Computed values

Formula; Symmetry; Functional; Result
NaBiO2; C2/c; HSE; calculated minimum direct band gap 1.97 eV
Cu₃FeGaRh₃O₉; #156; HSE; "calculated minimum direct band gap 1.72 eV; ρ 6.61 g/cm^3; formation energy ΔEcp relative to the most competing phases 40 meV/atom"
KBaZnFeO₄; #2; HSE; calculated minimum direct band gap 3.90 eV
ZnIn₂SnO₆; #146; r2SCAN+rVV10; calculated minimum direct band gap 1.92 eV